First-principles data

1. MgTa6O16 in Pmm2: r2SCAN meta-GGA magnetization M 0.0 μB/atom
2. Nd4C3O4 in P-1: r2SCAN meta-GGA (remark: 4f moments left out) magnetization M 0.0 μB/atom
3. CuInSe2 in P2/m: r2SCAN+rVV10 magnetization M 0.0 μB/atom
4. Ca4PtGe3 in Imm2: r2SCAN meta-GGA magnetization M 0.0 μB/atom
5. LaMoN3 in C2/c: r2SCAN meta-GGA magnetization M 0.0 μB/atom
6. TaNiB in Cmcm: GGA-PBEsol magnetization M 0.0 μB/atom
7. ErNi6Pt24Pb in P4/mmm: r2SCAN meta-GGA (remark: 4f moments left out; the magnetic order is undecided) magnetization M 0.3 μB/atom
8. AcCu3 in Pnma: r2SCAN+rVV10 magnetization M 0.0 μB/atom
9. TaVO4 in I-4m2: HSE06 hybrid DFT magnetization M 0.0 μB/atom
10. PdS2 in P21/c: r2SCAN+rVV10 magnetization M 0.0 μB/atom
11. Zr2Nb2Si4Sb2SeS in P4mm: r2SCAN meta-GGA magnetization M 0.0 μB/atom
12. Ca2LaMoO5N in P21: r2SCAN meta-GGA magnetization M 0.0 μB/atom
13. V7Hg2 in I4/mmm: r2SCAN meta-GGA magnetization M 0.0 μB/atom
14. Li2Ba3B12Se3 in P-4m2: r2SCAN meta-GGA magnetization M 0.0 μB/atom
15. Nb2SiP2 in Pmmn: r2SCAN meta-GGA magnetization M 0.0 μB/atom
16. GdRh3 in R-3m: r2SCAN meta-GGA magnetization M 1.7 μB/atom
17. ZrW2O8 in C2: r2SCAN+rVV10 magnetization M 0.0 μB/atom
18. Au2SiS3 in Cmce: r2SCAN+rVV10 magnetization M 0.0 μB/atom
19. hexagonal Ni3In: r2SCAN+rVV10 magnetization M 0.0 μB/atom
20. TiP2O7 in P-1: r2SCAN+rVV10 magnetization M 0.0 μB/atom
21. CaIr in Pm-3m: r2SCAN meta-GGA magnetization M 0.0 μB/atom
22. Nb2MoO8 in P1: r2SCAN meta-GGA magnetization M 0.0 μB/atom
23. IrSiSe in P21/c: r2SCAN meta-GGA magnetization M 0.0 μB/atom
24. Mo7Si15BAsO48 in P1: r2SCAN+U (remark: the magnetic order is undecided) magnetization M 0.0 μB/atom